Calculated properties

| Formula | Symmetry | Method | Remark | Schottky defect formation energy per formula unit (defects far apart) [eV] | Antisite pair formation energy (defects far apart) [eV] | Hf Frenkel pair formation energy (defects far apart) [eV] | Si Frenkel pair formation energy (defects far apart) [eV] |
|---|---|---|---|---|---|---|---|
| orthorhombic hafnium monosilicide (HfSi) | Pnma | RPBE | not checked against measurements | 4.00 | 7.76 | 10.93 | 6.44 |